Computed values

1. Zr4RhGa in I422: r²SCAN elastic constant (C11) 189 GPa, elastic constant (C12) 105 GPa, elastic constant (C13) 93.3 GPa, elastic constant (C33) 173 GPa, elastic constant (C44) 47.6 GPa, elastic constant (C66) 19.7 GPa